gas-phase ligand exchange ScCp2Cl + Al(CH3)3 → Sc(CH3)Cp2 + Al(CH3)2Cl by ωB97X-D3(BJ) => Sc-Cl distance (reacting bond in the first reactant) 2.37 Å, Sc-Cl Mayer bond order (reacting bond in the first reactant) 1.00, Hirshfeld charge on the Sc in the first reactant 0.44 e, Al-C distance (reacting bond in the second reactant) 1.96 Å, Al-C Mayer bond order (reacting bond in the second reactant) 1.05, Hirshfeld charge on the Al in the second reactant 0.59 e
gas-phase ligand exchange ScCl3 + Si(CH3)3(N(CH3)2) → Sc(N(CH3)2)Cl2 + SiCl(CH3)3 by ωB97X-D3(BJ) => Sc-Cl distance (reacting bond in the first reactant) 2.27 Å, Sc-Cl Mayer bond order (reacting bond in the first reactant) 1.09, Hirshfeld charge on the Sc in the first reactant 0.70 e, Si-N distance (reacting bond in the second reactant) 1.74 Å, Si-N Mayer bond order (reacting bond in the second reactant) 1.07, Hirshfeld charge on the Si in the second reactant 0.41 e